formula  case  method  remark  result
aqueous cleavage of the Si-N bond of Si(OSi(OH)3)(OH)2-NHSiH3 (a cluster model of nitride with silica on it) by water (helped by H3PO4)  microsolvated by 3 extra waters, 1 mol/L etchant, associative route, not the most favorable path found  ωB97M-V/C-PCM//B3LYP-D4  this method missed its lab check; ωB97M-V's Si-N barriers are far below those from measured etch rates  largest free energy barrier at 25 °C measured from the reactants or any preceding minimum 39.0 kJ mol⁻¹
the aqueous cleavage of the Si-O bond of Si(OH)3-OC2H5 (a cluster model of deposited SiO2) by HF2⁻  3 further explicit waters, etchant at 1 mol/L, an alternative to the lowest path found, associative path  LC-ωPBE-D3(BJ)/SMD//B3LYP-D4  this method missed its lab check  largest free energy barrier at 25 °C measured from the reactants or any preceding minimum 54.0 kJ mol⁻¹
rupture of the Si–N bond of Si(NHSiH₃)₂F-NHSiH₃ (a molecular model of silicon nitride) by a water molecule aided by the H₂PO₄⁻ anion under aqueous conditions  microsolvated by 3 extra waters, 1 mol/L etchant, associative route, not the most favorable path found  PBE0-D3(BJ)/SMD//B3LYP-D4  this method missed its lab check; ωB97M-V's Si-N barriers are far below those from measured etch rates  largest free energy barrier at 25 °C measured from the reactants or any preceding minimum 43.4 kJ mol⁻¹
aqueous Si-O scission with the HF/H₃O⁺ pair as the etchant (Si(OH)₃-OSiH₃ cluster for SiO₂)  3 additional explicit water molecules, 1 M preassociated etchant, alternative associative pathway, not the lowest path found  ωB97M-V/SMD//B3LYP-D4  this method missed its lab check  largest free energy barrier at 25 °C measured from the reactants or any preceding minimum 63.7 kJ mol⁻¹
silicon nitride wet-etch step in which H2O cleaves the Si-N bond of the model cluster Si(NH₂)₂F-NH₂ in aqueous solution  associative pathway in pure water, 3 extra explicit H2O  PBE0-D3(BJ)/SMD//B3LYP-D4  this method missed its lab check; ωB97M-V's Si-N barriers are far below those from measured etch rates  largest free energy barrier at 25 °C measured from the reactants or any preceding minimum 52.3 kJ mol⁻¹; decadic logarithm of the Eyring–Polanyi rate per bond in s⁻¹ at 25 °C in neat water 3.6
Ta-O bond breaking by Cl⁻(aq) in Ta₂O₅ modeled as a TaO(OH)₂-OTaO(OH)₂ cluster  3 added explicit waters, c(etchant) = 1 mol/L, via initial addition of the new group to the metal  ωB97M-V/SMD//B3LYP-D4  this method missed its lab check; the metal has fewer neighbors than in many solids, so may react far more easily than its film; the metal may hold too few waters; ωB97M-V's barriers on metals are below measured ones; forms with a further bridge, which can be much lower, were left out  activation free energy at 25 °C (largest rise from the reactants or any earlier minimum, on or off the pathway) 63.6 kJ mol⁻¹; common logarithm of the transition-state theory (TST) rate per bond per second in 1 molar etchant at 25 °C 1.6
Si-N hydrolysis in Si(OH)₃-N(SiH₃)₂ (SiN cluster model, aqueous, ethylenediamine-assisted)  associative pathway, 3 additional explicit waters, etchant concentration 1 mol/L  r2SCAN-D4/SMD//B3LYP-D4  this method missed its lab check; ωB97M-V's Si-N barriers are far below those from measured etch rates  largest free energy barrier at 25 °C measured from the reactants or any preceding minimum 59.3 kJ mol⁻¹; common logarithm of the transition-state theory (TST) rate per bond per second in 1 molar etchant at 25 °C 2.4
ethylenediamine-assisted hydrolysis of the Si–O bond in Si(OH)₂F-OSiH₃ (SiO₂ cluster model) in aqueous solution  microsolvated by 3 extra waters, 1 mol/L etchant, associative route, not the most favorable path found  r2SCAN-D4/SMD//B3LYP-D4  this method missed its lab check  largest free energy barrier at 25 °C measured from the reactants or any preceding minimum 47.6 kJ mol⁻¹
aqueous Si-Si bond oxidation with H₂O₂ as the oxidant in the SiH(GeH₃)₂-SiH₃ cluster used to model SiGe  microsolvated by 3 additional H2O, etchant at 1 M, multistep oxidative route, not the lowest identified  PBE0-D3(BJ)/SMD//B3LYP-D4  this method missed its lab check  largest free energy barrier at 25 °C measured from the reactants or any preceding minimum 120.2 kJ mol⁻¹
cleavage of the Zr–O bond by HF in water for the Zr(OH)₂F-OZr(OH)₃ cluster model of ZrO₂  3 further explicit waters, etchant at 1 mol/L, a second alternative to the lowest path found, a path on which the metal first binds the new group  r2SCAN-D4/SMD//B3LYP-D4  this method missed its lab check; the metal has fewer neighbors than in many solids, so may react far more easily than its film; the metal may hold too few waters; ωB97M-V's barriers on metals are below measured ones; forms with a further bridge, which can be much lower, were left out  largest free energy barrier at 25 °C measured from the reactants or any preceding minimum 43.8 kJ mol⁻¹
Si–Ge bond oxidation reaction between SiH₂(GeH₃)-GeH₃ (cluster representation of SiGe) and the aqueous H₂O₂/NH₃ system  3 extra explicit H2O, preassociated etchant at 1 mol/L, multistep oxidation  ωB97M-V/SMD//B3LYP-D4  this method missed its lab check; ωB97M-V's barriers for Ge and SiGe are far above those from measured etch rates  largest free energy barrier at 25 °C measured from the reactants or any preceding minimum 90.7 kJ mol⁻¹; log10 of the per-bond transition state theory rate in s⁻¹ at 25 °C with 1 M preformed etchant complex -3.1
the aqueous cleavage of the Si-Si bond of Si(OH)-Si at a corner of a ten-atom cage cut from silicon and capped with H, as on a (111) face (a cluster model of silicon) by F⁻  3 further explicit waters, etchant at 1 mol/L, associative path  PBE0-D3(BJ)/SMD//B3LYP-D4  this method missed its lab check  largest free energy barrier at 25 °C measured from the reactants or any preceding minimum 70.0 kJ mol⁻¹; common logarithm of the transition-state theory (TST) rate per bond per second in 1 molar etchant at 25 °C 0.5
HF₂⁻-induced Si–Si cleavage of Si(SiH₃)₂(OH)-SiH₃ in water (cluster model for Si)  no further explicit waters, etchant at 1 mol/L, associative path  ωB97M-V/SMD//B3LYP-D4  this method missed its lab check; with so few waters the separated reactants lie too high, so the etchant seems too reactive  largest free energy barrier at 25 °C measured from the reactants or any preceding minimum 60.2 kJ mol⁻¹; common logarithm of the transition-state theory (TST) rate per bond per second in 1 molar etchant at 25 °C 2.2; log10 k_Eyring (second order, per bond, k in L mol⁻¹ s⁻¹, dilute limit, 25 °C) 2.2
aqueous Si-O hydrolysis of low-k OSG (cluster model Si(CH₃)₂(OH)-OSi(OH)₃)  3 additional explicit water molecules, pure water, associative pathway, not the lowest one found  PBE0-D3(BJ)/SMD//B3LYP-D4  this method missed its lab check  largest free energy barrier at 25 °C measured from the reactants or any preceding minimum 130.2 kJ mol⁻¹
water-induced Si–O bond rupture in the HSQ model compound SiH(OSiH₃)₂–OSiH₃ in aqueous media  associative pathway in pure water, 3 extra explicit H2O  PBE0-D3(BJ)/SMD//B3LYP-D4  this method missed its lab check  largest free energy barrier at 25 °C measured from the reactants or any preceding minimum 80.3 kJ mol⁻¹; decadic logarithm of the Eyring–Polanyi rate per bond in s⁻¹ at 25 °C in neat water -1.3
the aqueous cleavage of the Ge-Ge bond of Ge(GeH3)2(OH)-GeH3 (a cluster model of germanium) by HF2⁻  3 further explicit waters, etchant at 1 mol/L, direct path with no adduct  LC-ωPBE-D3(BJ)/SMD//B3LYP-D4  this method missed its lab check; ωB97M-V's barriers for Ge and SiGe are far above those from measured etch rates  largest free energy barrier at 25 °C measured from the reactants or any preceding minimum 147.3 kJ mol⁻¹; common logarithm of the transition-state theory (TST) rate per bond per second in 1 molar etchant at 25 °C -13.0